Computed values

r2SCAN ΔSCF on r2SCAN+rVV10 geometries gives a surface Zr atom (bonded to 6 O, and to S of the adsorbate; 1.1 Å below the adsorbate-free surface's top heavy atom) beside intact adsorbed H2S on clean m-ZrO2(-111) (adsorption density 0.75 nm⁻²) (remark: its lab check passed, but had no case like this; its calibration, in a metal, may not carry over; at best metastable, as a reacted form is lower; less sure for a transition metal in a compound) a Zr 3d5/2 core ionization energy (relative to the vacuum level of the surface with no adsorbate, calibrated using one experimental peak) of 186.88 eV.